DFT results

tantalum vanadium carbide Ta4V2C3 (#156), neutral oxygen at an interstitial site (O_i), 36 atoms/cell by DFT (r2SCAN) -> maximum host-atom displacement Δr_max 0.105 Å
MnFe3Co3Pt intermetallic (#99), nickel incorporated on the manganese sublattice (NiMn), 1/4 substitution by DFT (r2SCAN) (remark: not the ground state) -> D(E) averaged from about 0.4 eV below to about 0.4 eV above EF 0.793 states/eV per atom, spin polarization near the Fermi level -61.12 %, net magnetic moment of the simulation cell (spin only) 67 μB, largest single-site spin moment (m_max) 3.507 μB